PET-MAD-S 1.6+D3(BJ) (machine-learned potential) gives Cs<sub>4</sub>TeHI (space group I4mm, tetragonal) a heat of formation of -1.18 eV atom⁻¹.

DFT (PBEsol) predicts that HT-TiPtGe (space group Pnma, orthorhombic) has a heat of formation of -0.85 eV atom⁻¹.

DFT (PBEsol) predicts that MgSc3N (space group Pm-3m) has a heat of formation of -0.88 eV atom⁻¹.

DFT (PBEsol) predicts that magnesium ditantalate (space group Imm2, orthorhombic) has a heat of formation of -2.86 eV atom⁻¹.

r2SCAN+SOC gives TlCu<sub>2</sub>Bi (space group Pmmn, orthorhombic) (remark: doubtful: it includes the strain energy of another functional's geometry) a heat of formation of 0.19 eV atom⁻¹.

AM05 predicts that Ba<sub>2</sub>SrLa<sub>4</sub>O<sub>9</sub> (space group R3, rhombohedral) (remark: doubtful: it includes the strain energy of another functional's geometry) has a heat of formation of -3.01 eV atom⁻¹.

DFT-LDA predicts that B<sub>2</sub>NP (space group R3m, rhombohedral) has a heat of formation of -0.56 eV atom⁻¹.

HSE06 hybrid DFT predicts that BaAg4As2 (space group R-3m) has a heat of formation of -0.41 eV atom⁻¹.